Calculations on CuO4Tl2V [P2_1] with PBE+U yield a theoretical k-mesh bandgap (can be wider than the actual bandgap, values under 0.1 eV given as 0) of 2.17 eV.